Task: estimate the HSE06 ΔSCF on r2SCAN+rVV10 geometries result for a surface Hf atom (bonded to 3 O and 4 F, and to F of the adsorbate; 2.2 Å below the adsorbate-free surface's top heavy atom) beside intact adsorbed CHF3 on fluorinated monoclinic HfO2(-111) surface (18.3 F/nm²) (coverage 0.76 per nm²) (remark: its lab check passed, but had no case like this; the surface is metastable, as it has a lower form; its calibration, in a metal, may not carry over; less sure for a transition metal in a compound).
Answer: Hf 4f7/2 BE (vs. E_vac of the adsorbate-free surface, one-point calibration to experiment) 25.06 eV